Simulation summary

## BaAsSe2 (C2, No. 5)
r²SCAN+rVV10 results
electron density of states mass: 0.78 m_e
effective density of conduction states at 300 K: 1.7e+19 per cm³
distance to the next conduction band: 0.92 eV
hole mass: 0.88 m_e
hole density of states mass: 1.5 m_e
effective density of valence states at 300 K: 4.8e+19 per cm³

## amarantite Fe2O(SO4)2·7H2O
r²SCAN+U+rVV10 results
electron density of states mass: 12 m_e
effective density of conduction states at 300 K: 1e+21 per cm³
distance to the next conduction band of its spin: 0.07 eV
distance to the conduction bottom of the other spin: 0.15 eV
hole mass: 10 m_e
hole density of states mass: 4.9 m_e

## C2H2Cs2N10 (P212121, No. 19)
r²SCAN+rVV10 results
electron density of states mass: 5.4 m_e
effective density of conduction states at 300 K: 3.2e+20 per cm³
distance to the next conduction band: 0.00 eV
hole mass: 29 m_e
hole density of states mass: 16 m_e
effective density of valence states at 300 K: 1.6e+21 per cm³

## TiBrCl3 (Pmn21, No. 31)
r²SCAN+rVV10 results
electron density of states mass: 18 m_e
effective density of conduction states at 300 K: 1.9e+21 per cm³
distance to the next conduction band: 0.00 eV
hole mass: 2.3 m_e
hole density of states mass: 2.3 m_e
effective density of valence states at 300 K: 8.9e+19 per cm³

## Rb2UCl5 (Pnma, No. 62)
r²SCAN+U results
electron density of states mass: 15 m_e
effective density of conduction states at 300 K: 1.4e+21 per cm³
distance to the next conduction band of its spin: 0.00 eV
distance to the conduction bottom of the other spin: 0.64 eV
hole density of states mass: 20 m_e
effective density of valence states at 300 K: 2.2e+21 per cm³

## Y3VO6 (R-3, No. 148)
r²SCAN+U results
electron density of states mass: 12 m_e
effective density of conduction states at 300 K: 1e+21 per cm³
distance to the next conduction band of its spin: 0.04 eV
distance to the conduction bottom of the other spin: 1.09 eV
hole mass: 14 m_e
hole density of states mass: 13 m_e

## Rb2ReO4 (C2/m)
DFT-r2SCAN results
electron density of states mass: 5.9 m_e
effective density of conduction states at 300 K: 3.6e+20 per cm³
distance to the next conduction band of its spin: 0.01 eV
hole mass: 7.8 m_e
hole density of states mass: 7.1 m_e
effective density of valence states at 300 K: 4.8e+20 per cm³

## CsTlV2O6 (C2/c, No. 15)
DFT-r2SCAN results
electron density of states mass: 4.8 m_e
effective density of conduction states at 300 K: 2.7e+20 per cm³
distance to the next conduction band: 0.05 eV
hole mass: 5.2 m_e
hole density of states mass: 7.9 m_e
effective density of valence states at 300 K: 5.6e+20 per cm³

## Cs2TiI2Br4 (I4/mmm)
r²SCAN+rVV10 results
electron density of states mass: 5.1 m_e
effective density of conduction states at 300 K: 2.9e+20 per cm³
distance to the next conduction band: 0.00 eV
hole mass: 1.2 m_e
hole density of states mass: 2.8 m_e
effective density of valence states at 300 K: 1.2e+20 per cm³

## HgCl2·H2O (Cmc21)
r²SCAN+rVV10 results
electron density of states mass: 0.48 m_e
effective density of conduction states at 300 K: 8.5e+18 per cm³
distance to the next conduction band: 1.25 eV
hole mass: 2.4 m_e
hole density of states mass: 3.9 m_e
effective density of valence states at 300 K: 1.9e+20 per cm³

## Li2PaF6 (P-31m, No. 162)
DFT-r2SCAN results
electron density of states mass: 27 m_e
effective density of conduction states at 300 K: 3.5e+21 per cm³
distance to the next conduction band of its spin: 0.00 eV
distance to the conduction bottom of the other spin: 0.06 eV
hole density of states mass: 18 m_e
effective density of valence states at 300 K: 2e+21 per cm³

## BaLa2(Te3O8)(TeO3)2 (C2/c, No. 15)
DFT-r2SCAN results
electron density of states mass: 4.8 m_e
effective density of conduction states at 300 K: 2.7e+20 per cm³
distance to the next conduction band: 0.00 eV
hole mass: 2.7 m_e
hole density of states mass: 2.9 m_e
effective density of valence states at 300 K: 1.3e+20 per cm³

## C12H12BrIO2 (P-1, No. 2)
r²SCAN+rVV10 results
electron density of states mass: 9.4 m_e
effective density of conduction states at 300 K: 7.3e+20 per cm³
distance to the next conduction band: 0.00 eV
hole mass: 9.3 m_e
hole density of states mass: 9.9 m_e
effective density of valence states at 300 K: 7.8e+20 per cm³

## C12H15N3O4 (P1, No. 1)
r²SCAN+rVV10 results
electron density of states mass: 12 m_e
effective density of conduction states at 300 K: 1e+21 per cm³
distance to the next conduction band: 0.27 eV
hole mass: 5.8 m_e
hole density of states mass: 7.6 m_e
effective density of valence states at 300 K: 5.2e+20 per cm³

## Na3MnTi2Se6 (P-1, No. 2)
DFT-r2SCAN results
electron density of states mass: 1.8 m_e
effective density of conduction states at 300 K: 6e+19 per cm³
distance to the next conduction band of its spin: 0.20 eV
distance to the conduction bottom of the other spin: 0.22 eV
hole mass: 3.1 m_e
hole density of states mass: 2.8 m_e

## Ga2Te2Se (Cc, No. 9)
r²SCAN+rVV10 results
electron density of states mass: 0.18 m_e
effective density of conduction states at 300 K: 1.9e+18 per cm³
distance to the next conduction band: 0.30 eV
hole mass: 0.53 m_e
hole density of states mass: 0.97 m_e
effective density of valence states at 300 K: 2.4e+19 per cm³

## FrPaTe3 (Pm-3m, No. 221)
r²SCAN+rVV10 results
electron density of states mass: 15 m_e
effective density of conduction states at 300 K: 1.4e+21 per cm³
distance to the next conduction band: 0.00 eV
hole mass: 0.35 m_e
hole density of states mass: 1.8 m_e
effective density of valence states at 300 K: 6.2e+19 per cm³

## C10H32CoN6O16S2 (P-1, No. 2)
r²SCAN+U+rVV10 results
electron density of states mass: 10 m_e
effective density of conduction states at 300 K: 8e+20 per cm³
distance to the next conduction band of its spin: 0.06 eV
distance to the conduction bottom of the other spin: 0.00 eV
hole mass: 42 m_e
hole density of states mass: 8.6 m_e

## HfZrCo2Sb2 (Pm)
DFT-r2SCAN results
electron density of states mass: 3.8 m_e
effective density of conduction states at 300 K: 1.8e+20 per cm³
distance to the next conduction band: 0.00 eV
hole mass: 1.4 m_e
hole density of states mass: 4.1 m_e
effective density of valence states at 300 K: 2.1e+20 per cm³

## Mg2V3O8 (C2/m, No. 12)
r²SCAN+U results
electron density of states mass: 4.0 m_e
effective density of conduction states at 300 K: 2e+20 per cm³
distance to the next conduction band of its spin: 0.37 eV
hole mass: 4.2 m_e
hole density of states mass: 4.8 m_e
effective density of valence states at 300 K: 2.6e+20 per cm³

## Rb2TlTaS4 (I-4, No. 82)
r²SCAN+rVV10 results
electron density of states mass: 1.9 m_e
effective density of conduction states at 300 K: 6.5e+19 per cm³
distance to the next conduction band: 0.92 eV
hole mass: 3.1 m_e
hole density of states mass: 5.2 m_e
effective density of valence states at 300 K: 2.9e+20 per cm³

## RbCrP2SeS6 (C2)
r²SCAN+rVV10 results
electron density of states mass: 7.5 m_e
effective density of conduction states at 300 K: 5.1e+20 per cm³
distance to the next conduction band of its spin: 0.05 eV
hole mass: 4.3 m_e
hole density of states mass: 6.4 m_e
effective density of valence states at 300 K: 4.1e+20 per cm³

## ScSbTe3 (Pnma, No. 62)
r²SCAN+rVV10 results
electron density of states mass: 1.1 m_e
effective density of conduction states at 300 K: 3e+19 per cm³
distance to the next conduction band: 0.00 eV
hole mass: 0.78 m_e
hole density of states mass: 1.2 m_e
effective density of valence states at 300 K: 3.3e+19 per cm³

## NaTlNpF6 (P-31c, No. 163)
DFT-r2SCAN results
electron density of states mass: 34 m_e
effective density of conduction states at 300 K: 5e+21 per cm³
distance to the next conduction band of its spin: 0.00 eV
hole density of states mass: 29 m_e
effective density of valence states at 300 K: 3.9e+21 per cm³
distance to the next valence band of its spin: 0.00 eV